Simulation summary

compound & symmetry & system & theory & remark & result \\
\hline
MgHgZnSe3 & P3m1 & -2% biaxial strain in the (11-20) plane & r²SCAN & without LO-TO splitting & highest zone-center phonon 303 cm⁻¹ \\
B1 Mg1 N2 Na1 & I$\bar{4}$m2, #119 & -0.75% uniaxial strain along [001] & GGA-PBEsol & - & lowest optical phonon at the zone centre (negative if imaginary) 167.0 cm⁻¹; mean electronic relative permittivity 3.103; long-wavelength refractive index (mean over directions) 1.762; birefringence (extraordinary less ordinary index) 0.229 \\